Calculated properties

We ran HSE06 hybrid DFT on Ti_Al-Be_Al in 2H-aluminum nitride (lowest-energy structure taken separately for each charge) (remark: not checked against measurements) and found that its ΔE^f (q = +1, E_F = E_v, hydrostatic, ΔV/V_0 = -1.5%) is 16 meV, its ΔE^f (q = +1, E_F = E_v, hydrostatic, ΔV/V_0 = +1.5%) is -21 meV, its E_form(ε_biax = -2%) − E_form(ε_biax = 0), (001) plane, q = +1, E_F = E_V is -155 meV, its E_form(ε_biax = +2%) − E_form(ε_biax = 0), (001) plane, q = +1, E_F = E_V is 129 meV, its formation energy at -1% strain under [100] uniaxial stress relative to the unstrained crystal, charge state +1, energetically most favourable orientation, Fermi level at the valence band maximum is -32 meV and its formation energy at +1% strain under [100] uniaxial stress relative to the unstrained crystal, charge state +1, energetically most favourable orientation, Fermi level at the valence band maximum is 26 meV.
When Nb_Zr-Ca_Zr in m-zirconia (lowest-energy structure taken separately for each charge) is calculated with HSE06 hybrid DFT (remark: the supercell may bias an open shell's anisotropy; not checked against measurements), the ΔE^f (q = -2, E_F = E_v, hydrostatic, ΔV/V_0 = -1.5%) is 112 meV, the ΔE^f (q = -2, E_F = E_v, hydrostatic, ΔV/V_0 = +1.5%) is -88 meV, the E_form(ε_biax = -2%) − E_form(ε_biax = 0), (001) plane, q = -2, E_F = E_V is 409 meV, the E_form(ε_biax = +2%) − E_form(ε_biax = 0), (001) plane, q = -2, E_F = E_V is -338 meV, the ΔE^f (q = -2, E_F = E_v, σ ∥ [100], ε = -1%) is 107 meV and the ΔE^f (q = -2, E_F = E_v, σ ∥ [100], ε = +1%) is -108 meV.
When Si on Hf's site next to W on Hf's site in HfZrO4 (space group Pc) (an ordered alloy, in its lowest form at each charge) is calculated with HSE06 hybrid DFT (remark: the supercell may bias an open shell's anisotropy; not checked against measurements), the ΔE^f (q = +1, E_F = E_v, hydrostatic, ΔV/V_0 = -1.5%) is -69 meV, the ΔE^f (q = +1, E_F = E_v, σ ∥ [100], ε = -1%) is 80 meV and the ΔE^f (q = +1, E_F = E_v, σ ∥ [100], ε = +1%) is -110 meV.
We ran HSE06 hybrid DFT on an Ir_i center in corundum (alumina) (lowest-energy structure taken separately for each charge) (remark: the supercell may bias an open shell's anisotropy; not checked against measurements) and found that its ΔE^f (q = +2, E_F = E_v, hydrostatic, ΔV/V_0 = -1.5%) is 466 meV, its ΔE^f (q = +2, E_F = E_v, hydrostatic, ΔV/V_0 = +1.5%) is -452 meV, its E_form(ε_biax = -2%) − E_form(ε_biax = 0), (001) plane, q = +2, E_F = E_V is 889 meV, its E_form(ε_biax = +2%) − E_form(ε_biax = 0), (001) plane, q = +2, E_F = E_V is -449 meV, its formation energy at -1% strain under [100] uniaxial stress relative to the unstrained crystal, charge state +2, energetically most favourable orientation, Fermi level at the valence band maximum is 136 meV and its formation energy at +1% strain under [100] uniaxial stress relative to the unstrained crystal, charge state +2, energetically most favourable orientation, Fermi level at the valence band maximum is -107 meV.
We ran HSE06 hybrid DFT on Sc_Ga-F_N in wurtzite gallium nitride (space group P63mc) (lowest-energy structure taken separately for each charge) (remark: not checked against measurements) and found that its ΔE_f (q = 0) at a hydrostatic volume change ΔV/V_0 = -1.5% is 180 meV, its ΔE_f (q = 0) at a hydrostatic volume change ΔV/V_0 = +1.5% is -183 meV, its formation enthalpy change of the defect in charge state 0 with -2% equibiaxial strain in the (001) plane is 140 meV, its strain-induced shift in formation energy for the lowest-energy defect orientation, uniaxial stress along [100], -1% strain, q = 0 is 6 meV and its strain-induced shift in formation energy for the lowest-energy defect orientation, uniaxial stress along [100], +1% strain, q = 0 is -58 meV.
We ran HSE06 hybrid DFT on Hf_Y-Ca_Y in cubic yttrium oxide (lowest-energy structure taken separately for each charge) (remark: the supercell may bias an open shell's anisotropy; unreliable, as a carrier is only weakly bound; not checked against measurements) and found that its ΔE^f (q = -1, E_F = E_v, hydrostatic, ΔV/V_0 = -1.5%) is -37 meV, its ΔE^f (q = -1, E_F = E_v, hydrostatic, ΔV/V_0 = +1.5%) is 32 meV, its change in defect formation energy at -2% biaxial strain in the (001) plane, most favorable orientation, charge state -1, Fermi level at the VBM is -92 meV, its change in defect formation energy at +2% biaxial strain in the (001) plane, most favorable orientation, charge state -1, Fermi level at the VBM is -15 meV, its formation energy at -1% strain under [110] uniaxial stress relative to the unstrained crystal, charge state -1, energetically most favourable orientation, Fermi level at the valence band maximum is -31 meV and its formation energy at +1% strain under [110] uniaxial stress relative to the unstrained crystal, charge state -1, energetically most favourable orientation, Fermi level at the valence band maximum is -14 meV.
We ran HSE06 hybrid DFT on Sn_Si-As_Si in α-quartz silica (lowest-energy structure taken separately for each charge) (remark: not checked against measurements) and found that its ΔE^f (q = +1, E_F = E_v, hydrostatic, ΔV/V_0 = -1.5%) is 17 meV, its ΔE^f (q = +1, E_F = E_v, hydrostatic, ΔV/V_0 = +1.5%) is -8 meV, its E_form(ε_biax = -2%) − E_form(ε_biax = 0), (001) plane, q = +1, E_F = E_V is 31 meV, its E_form(ε_biax = +2%) − E_form(ε_biax = 0), (001) plane, q = +1, E_F = E_V is 5 meV, its formation energy at -1% strain under [100] uniaxial stress relative to the unstrained crystal, charge state +1, energetically most favourable orientation, Fermi level at the valence band maximum is -36 meV and its formation energy at +1% strain under [100] uniaxial stress relative to the unstrained crystal, charge state +1, energetically most favourable orientation, Fermi level at the valence band maximum is -21 meV.
When Li_Ga-Ca_Ga in monoclinic gallium oxide (lowest-energy structure taken separately for each charge) is calculated with HSE06 hybrid DFT (remark: the supercell may bias an open shell's anisotropy; not checked against measurements), the ΔE_f (q = 0) at a hydrostatic volume change ΔV/V_0 = -1.5% is 234 meV, the ΔE_f (q = 0) at a hydrostatic volume change ΔV/V_0 = +1.5% is -254 meV, the formation enthalpy change of the defect in charge state 0 with -2% equibiaxial strain in the (001) plane is 505 meV, the formation enthalpy change of the defect in charge state 0 with +2% equibiaxial strain in the (001) plane is -665 meV, the change in defect formation energy at -1% strain under uniaxial stress along [100], charge state 0 is 94 meV and the change in defect formation energy at +1% strain under uniaxial stress along [100], charge state 0 is -103 meV.